Computed values

## Cu3Co3Te2O12 (space group I213)
r2SCAN+U results
Co quadrupolar coupling constant C_Q (absolute value): 114 MHz
highest Co NQR frequency: 24.2 MHz
principal component of the electric field gradient at the tellurium site: 1.82 ×10²¹ V/m²
asymmetry parameter η of the Te EFG tensor: 0.07

## C36H24Cl4N2O8 (space group P-1)
r2SCAN+rVV10 results
E_form: -0.24 eV/atom

## KAu3S2 (space group P-3m1)
r2SCAN+rVV10 results
S quadrupolar coupling constant C_Q (absolute value): 3.45 MHz
highest S NQR frequency: 1.73 MHz

## LaAgIn6 (space group Cmmm)
r2SCAN meta-GGA results
minimum silver–indium bond distance d_min: 2.86 Å
closest In–In contact distance: 3.03 Å
minimum lanthanum–indium bond distance d_min: 3.37 Å

## LaAg4In8 (space group I4/mmm)
r2SCAN meta-GGA results
R(450 nm): 72 %
R(550 nm): 72 %
R(633 nm): 73 %
R(650 nm): 73 %

## Mg2Sb (space group C2/m)
HSE06 hybrid DFT results
calculated energy band gap: 0.00 eV

## Ba2Co2F11 (space group P32)
r2SCAN+U shifted to the HSE06 gap results
n(0): 1.57
high-frequency dielectric constant ε_∞: 2.46
index of refraction at 589 nm: 1.60
Δn (long-wavelength limit): 0.046
birefringence at 589 nm: 0.056
Abbe number V_d: 29

## RhIr4Al5 (space group P4/mmm)
r2SCAN meta-GGA results
R(450 nm): 39 %
R(550 nm): 43 %
R(633 nm): 47 %
R(650 nm): 48 %

## Sc4ZrPt5 (space group P4/mmm)
r2SCAN meta-GGA results
E_form: -1.24 eV/atom

## Chevrel-phase YbMo6S8
HSE06 hybrid DFT results
magnitude of the largest Mo magnetic moment within atomic spheres: 0.17 μ_B

## Mg2IrAu (space group I4/mmm)
r2SCAN meta-GGA results
principal component of the electric field gradient at the magnesium site: -0.53 ×10²¹ V/m²
asymmetry parameter η of the Mg EFG tensor: 0.00
Mg quadrupolar coupling constant C_Q (absolute value): 2.54 MHz
highest Mg NQR frequency: 0.762 MHz

## Yb7Ni4InGe12 (space group P4/m)
r2SCAN meta-GGA results
N(E_F): 0.87 per eV per atom

## Ho3CuSiS7 (space group P63)
r2SCAN meta-GGA results
mean Bader effective charge Q_B of Ho: 1.98 e
mean Bader effective charge Q_B of Cu: 0.38 e
mean Bader effective charge Q_B of Si: 2.71 e
mean Bader effective charge Q_B of S: -1.29 e

## Tl3YbCl6 (space group P21/c)
r2SCAN+rVV10 results
minimum ytterbium–chlorine bond distance d_min: 2.60 Å
minimum thallium–chlorine bond distance d_min: 3.07 Å

## Sr2Ag6Zn3 (space group R-3c)
r2SCAN meta-GGA results
mean interband ε″ (800–2500 nm): 35

## AlOF (space group Pmmn)
r2SCAN+rVV10 results
E_form: -3.54 eV/atom